According to r2SCAN+rVV10, BiBa2BrCl6 in Imm2, orthorhombic (remark: without LO-TO splitting) has a maximum zone-center phonon frequency (no LO-TO splitting) of 238 cm^-1.
According to r2SCAN+rVV10, for the best-conducting or the mean polarisation, ZnLuSi in P-6m2, hexagonal has a photon energy for an interband contribution of 1 to the imaginary permittivity (light polarized along the best-conducting direction or polarization-averaged) of 0.85 eV and an E_pl of the lowest plasmon mode (best-conducting or average polarization) of 15.75 eV.
At the hybrid DFT (HSE06) level, NaLiV2O6 in C2/c shows a theoretical bandgap energy of 4.69 eV.
According to DFT (r2SCAN), SnSbSF3 in P1, triclinic has a net magnetic moment μ of 0.00 μB per atom.
At the r2SCAN+U level, MnCuO2 in C2/m, monoclinic shows a net magnetic moment μ of 0.00 μB per atom.
According to r2SCAN+rVV10, Li3NaN in P3m1, trigonal has a cell volume per atom of 16.0 Å³/atom.
At the DFT (r2SCAN) level, YFeSi in P4/nmm shows a √⟨v_F²⟩ of 2.28 10⁵ m/s and a majority-spin plasma frequency squared minus minority-spin plasma frequency squared of 1.3 eV².
According to DFT (r2SCAN), CdTcZr2 in P4/mmm, tetragonal has an E_f of -0.33 eV per atom.
According to r2SCAN+rVV10, In2Ag2SiSe6 in Cc, monoclinic has a theoretical Kane energy parameter of the lowest vertical band-to-band transition of 0.08 eV.
According to r2SCAN+U+rVV10, delafossite CrAgO2 in R-3m, rhombohedral has an E_f of -1.65 eV per atom.
At the hybrid DFT (HSE06) level, Zr4Li6S11 in C2/m, monoclinic shows a theoretical minimum direct band gap of 1.97 eV.
According to DFT (r2SCAN), In2CaP2 in R-3m, rhombohedral has a DOS effective mass of electrons m_de of 0.583 m_e, a smallest principal value of the conduction-band effective mass tensor of 0.202 m_e, a largest principal value of the conduction-band effective mass tensor of 0.344 m_e, a splitting between the lowest and next conduction bands at the conduction band minimum of 0.50 eV, a hole DOS mass of 0.383 m_e and a m_h* along the lightest direction of 0.088 m_e.
At the DFT (r2SCAN) level, NbMoSeS2 in P-1 shows a net magnetic moment μ of 0.00 μB per atom.
According to DFT (r2SCAN), H3SI in R3m has an E_g^dir (r2SCAN starting bands) of 4.15 eV.
According to r2SCAN+rVV10, calcite-type ScBO3 has an E_f of -3.32 eV per atom.
At the r2SCAN+U level, LiNiO2 in C2/m shows a largest local moment of 0.97 μ_B, a magnetisation μ_0M of 0.00 T and a lowest energy among non-FM spin configurations, referenced to FM of -6 meV per magnetic atom.